Computed values

Within r2SCAN meta-GGA, a Zn atom (neighbours O at 1.89, 1.95 and 1.96 Å; nearest metal Ga at 2.77 Å; 1.9 Å from the defect) at an O vacancy (charge +1; the missing O was bonded to 1 In, 1 Ga and 2 Zn; nearest metals Ga at 1.9 Å, Zn at 1.9 Å, In at 2.1 Å, Zn at 2.4 Å and In at 3.3 Å) in In-Ga-Zn oxide (amorphous, 1:1:2 metal atomic ratio) (remark: not checked against measurements; a learned potential made the glass; it may ionize in a larger cell; the isotropic part lacks core polarization; this form is never the stable one in HSE06) is found to have an isotropic part of the ⁶⁷Zn hyperfine interaction of 40.8 MHz, a ⁶⁷Zn hyperfine principal value (smallest in magnitude) of 33.8 MHz, a principal ⁶⁷Zn HFCC (middle in magnitude) of 35.4 MHz and a ⁶⁷Zn hyperfine tensor eigenvalue of greatest magnitude of 53.1 MHz.